tetragonal ordered Zn0.2Hg0.8Se0.4Te0.6 (No. 119) | SG4 | volume per atom 31 Å³/atom
InSeBr (P63mc) | LDA | formation enthalpy -0.8 eV atom⁻¹